Y2Mg [P4/mmm] / r²SCAN / V/N: 29.8 Å³ per atom
Y₄MgRuCu₂ [R-3m] / r²SCAN / E_form: -0.21 eV atom⁻¹
rhombohedral Ir₃Te₈ / r2SCAN+rVV10 / g(EF): 0.31 per eV per atom
Ba3LaS4 [P2/c] / r2SCAN+rVV10 / B0: 55 GPa
MgZn₄Co₆O₁₆ [Cm] / HSE06 / largest magnitude of the magnetisation integrated over one Co-centred atomic sphere: 0.99 μB / largest magnitude of the magnetisation integrated over one O-centred atomic sphere: 0.22 μB
C₂₅H₃₀Cl₂FeN₆O₈ [P1] / r2SCAN+rVV10 shifted to the HSE06 gap / long-wavelength index of refraction: 1.72 / ε∞: 2.96 / refractive index at a wavelength of 589 nm: 1.76 / birefringence in the long-wavelength limit: 0.108 / Δn at 589 nm: 0.112 / Abbe number: 22
Sc₂RuGa₂ [C2/m] / r²SCAN / real part of the dielectric function at 633 nm: -0.09 / ε″(633 nm): 19
Rb4HgF7 [C2/m] / r2SCAN shifted to the HSE06 gap / calculated energy difference ΔE (absorption onset minus band gap): 0.07 eV / absorption threshold for vertical transitions at α = 10 μm⁻¹: 1.92 eV / η_max of an ideal 0.5 μm thick solar cell (direct transitions only): 14.1 %